Calculated properties

Calculations on calcium palladium zinc germanide (Ca2PdZn4Ge3) (P-4m2) with r2SCAN yield a unscreened plasma energy of free electrons of 4.21 eV, a least unscreened plasma energy over polarisations of 2.94 eV, a lowest plasmon of 13.69 eV, a sunlight absorbed by an opaque piece of 47 %, a daylight through a 10 nm film of 23 % and a width of hyperbolic range of 0.00 eV. Calculations on nickel ruthenium arsenide (NiRuAs) (F-43m) with r2SCAN yield a unscreened plasma energy of free electrons of 5.68 eV, a lowest plasmon of 21.16 eV, a plasmonic quality −ε1/ε2 at 633 nm of 0.25, a sunlight absorbed by an opaque piece of 41 %, a daylight through a 10 nm film of 31 % and a mean interband ε2 from 800 to 2500 nm of 28. Calculations on intermetallic Co3Ir (Imm2) with r2SCAN yield a unscreened plasma energy of free electrons of 5.25 eV, a plasmonic quality −ε1/ε2 at 633 nm of 0.25, a sunlight absorbed by an opaque piece of 32 %, a daylight through a 10 nm film of 11 % and a mean interband ε2 from 800 to 2500 nm of 47. With r2SCAN, we obtain for intermetallic HfPd6Cu5 (Cmmm) a unscreened plasma energy of free electrons of 4.70 eV, a least unscreened plasma energy over polarisations of 4.16 eV, a plasmonic quality −ε1/ε2 at 633 nm of 0.06, a sunlight absorbed by an opaque piece of 39 %, a daylight through a 10 nm film of 19 % and a width of hyperbolic range of 0.00 eV. Calculations on intermetallic Y3PdAu2In3 (P-62m) with r2SCAN yield a unscreened plasma energy of free electrons of 3.78 eV, a least unscreened plasma energy over polarisations of 2.62 eV, a lowest plasmon of 11.05 eV, a sunlight absorbed by an opaque piece of 45 %, a daylight through a 10 nm film of 24 % and a width of hyperbolic range of 0.18 eV. With r2SCAN, we obtain for SrSc2Pt3 (P4/mmm) a unscreened plasma energy of free electrons of 5.78 eV, a least unscreened plasma energy over polarisations of 4.74 eV, a lowest plasmon of 11.51 eV, a plasmonic quality −ε1/ε2 at 633 nm of 0.53, a sunlight absorbed by an opaque piece of 38 % and a daylight through a 10 nm film of 39 %. With r2SCAN, we obtain for Mg3Pd2Al7 (R-3m) a unscreened plasma energy of free electrons of 5.04 eV, a least unscreened plasma energy over polarisations of 3.54 eV, a lowest plasmon of 15.09 eV, a plasmonic quality −ε1/ε2 at 633 nm of 0.48, a sunlight absorbed by an opaque piece of 26 % and a daylight through a 10 nm film of 14 %. With r2SCAN, we obtain for intermetallic Hf2Co (Pnma) a unscreened plasma energy of free electrons of 3.09 eV, a least unscreened plasma energy over polarisations of 2.67 eV, a lowest plasmon of 17.06 eV, a sunlight absorbed by an opaque piece of 47 %, a daylight through a 10 nm film of 21 % and a width of hyperbolic range of 0.00 eV. Calculations on intermetallic SrAg10Ga2 (Fmmm) with r2SCAN yield a unscreened plasma energy of free electrons of 5.46 eV, a least unscreened plasma energy over polarisations of 4.84 eV, a lowest plasmon of 7.30 eV, a plasmonic quality −ε1/ε2 at 633 nm of 1.8, a sunlight absorbed by an opaque piece of 21 % and a daylight through a 10 nm film of 35 %. Calculations on intermetallic Pd9Ag2Sn (P4/mmm) with r2SCAN yield a unscreened plasma energy of free electrons of 4.06 eV, a least unscreened plasma energy over polarisations of 3.84 eV, a plasmonic quality −ε1/ε2 at 633 nm of 0.66, a sunlight absorbed by an opaque piece of 31 %, a daylight through a 10 nm film of 27 % and a width of hyperbolic range of 0.00 eV. With r2SCAN+rVV10, we obtain for NdTe2Se (Cmcm) a unscreened plasma energy of free electrons of 6.43 eV, a least unscreened plasma energy over polarisations of 0.37 eV, a lowest plasmon of 2.93 eV, a width of clear window above plasmon of 0.00 eV, a plasmonic quality −ε1/ε2 at 633 nm of 1.7 and a sunlight absorbed by an opaque piece of 40 %. With r2SCAN, we obtain for intermetallic LaNi4In (F-43m) a unscreened plasma energy of free electrons of 2.21 eV, a lowest plasmon of 13.31 eV, a plasmonic quality −ε1/ε2 at 633 nm of 0.18, a sunlight absorbed by an opaque piece of 41 %, a daylight through a 10 nm film of 28 % and a mean interband ε2 from 800 to 2500 nm of 54. With r2SCAN, we obtain for Cu11Zn (P2/m) a unscreened plasma energy of free electrons of 8.79 eV, a least unscreened plasma energy over polarisations of 8.64 eV, a lowest plasmon of 10.41 eV, a plasmonic quality −ε1/ε2 at 633 nm of 1.7, a sunlight absorbed by an opaque piece of 18 % and a daylight through a 10 nm film of 42 %. Calculations on strontium palladium aluminum silicide (Sr2PdAl4Si3) (P-4m2) with r2SCAN yield a unscreened plasma energy of free electrons of 3.69 eV, a least unscreened plasma energy over polarisations of 1.14 eV, a lowest plasmon of 13.67 eV, a sunlight absorbed by an opaque piece of 41 %, a daylight through a 10 nm film of 27 % and a width of hyperbolic range of 0.16 eV. With r2SCAN, we obtain for intermetallic Ba2Ir2GaSn3 (Cm) a unscreened plasma energy of free electrons of 3.34 eV, a least unscreened plasma energy over polarisations of 2.24 eV, a lowest plasmon of 12.02 eV, a plasmonic quality −ε1/ε2 at 633 nm of 0.07, a sunlight absorbed by an opaque piece of 48 % and a daylight through a 10 nm film of 40 %. Calculations on Hf2ZrGa (P4/mmm) with r2SCAN yield a unscreened plasma energy of free electrons of 4.02 eV, a least unscreened plasma energy over polarisations of 3.95 eV, a lowest plasmon of 16.92 eV, a plasmonic quality −ε1/ε2 at 633 nm of 0.16, a sunlight absorbed by an opaque piece of 38 % and a daylight through a 10 nm film of 20 %.